rhombohedral Zn3Hg4Te7 (R3m), 14% unlike-species pairs, R3m ordering; PET-OMAD-S (machine-learned potential); configurational energy relative to the ordered R3m structure containing 29% unlike pairs -0.069 meV/atom